When a surface Ta atom (bonded to 10 Ta, and to 2 O of the adsorbate; 0.1 Å above the adsorbate-free surface's top heavy atom; one of 2 alike) beside reacted O3 (split into 3 × O (on Ta)) on bare Ta(110) (coverage 0.81 per nm²) is calculated with r²SCAN+rVV10 (remark: other products may be lower), the shortest Ta–Ta bond length is 2.82 Å, the longest Ta–Ta bond is 3.51 Å, the shortest Ta–O bond length to the adsorbate is 2.05 Å and the Ta-O bond length to adsorbate (max) is 2.07 Å.